Task: estimate the PBEsol on HSE06 geometries result for the Vac$_{\mathrm{Al}}$–B$_{\mathrm{Al}}$ center in wurtzite AlN (charge -1, spin 1, about C1 symmetry, nucleus: Al with 4 N at 1.87 to 1.93 Å, 4.72 Å from the atom with the most spin) (remark: the isotropic part lacks core polarization).
Answer: isotropic ²⁷Al hyperfine coupling a -10.1 MHz and axial ²⁷Al hyperfine coupling b (A∥ = a + 2b) 0.42 MHz